Calculated properties

Within AM05, Ta replacing Ti (TaTi) in orthorhombic perovskite CaTiO₃ (with 12.5% tantalum) (remark: doubtful) is found to have a net spin moment of the cell of 0.128 μB and a largest spin moment on one atom of 0.019 μB.
A neutral P monovacancy (VP) (site 2 of 2) in Cd₂P₂O₇ [P1̄, no. 2] (44-site supercell) was studied in N12, where its calculated widest gap near the Fermi level equals 1.331 eV and its calculated gap between filled and empty levels equals 1.331 eV.
Within MS-B86bl, the (001) surface of VGa2Al8 [P-1] (6.9 Å film) is found to have a density of states within about 0.2 eV of the Fermi level of 0.507 states/eV per atom.
A free-standing 2D crystal of MoSTe was studied in r²SCAN+rVV10, where its ionization energy equals 5.36 eV.
BaIr₂As₂(100) [I4/mmm, no. 139] (d_slab = 4.0 Å) was studied in DFT (r2SCAN), where its density of states within about 0.2 eV of the Fermi level equals 0.866 states/eV per atom.
HfIn₂(001) [I4₁/amd, no. 141] (d_slab = 13.4 Å) was studied in DFT (r2SCAN), where its mean distance to the nearest neighbour equals 3.031 Å, its distance between the film's outermost nuclei equals 11.89 Å and its shortest distance between two atoms equals 2.975 Å.
A neutral Zr-on-Hf antisite in HfZrAs2S2 [C2] (30-atom cell, from the pure elements) was studied in PET-OMAD-S (machine-learned potential), where its formation energy equals -0.20 eV.
Zr replacing Sc (ZrSc) (8-fold site) in Sc₄Pt₂PdAg [R3̄m, no. 166] (1 of 16 replaced) was studied in DFT (r2SCAN), where its substitution energy equals 0.68 eV.